Q: What does PET-MAD scaled to r2SCAN, in a cluster expansion on structures that the potential relaxed and DFT didn't give for Sc2TcAg2 (I4/mmm) (pair: Ag Tc)?
A: The proportion of anti-site defects at 1000 K (MLIP-based CE, DFT-scaled) is 0.0 % and the E_ord (MLIP-CE, scaled to DFT) is 152 meV per atom.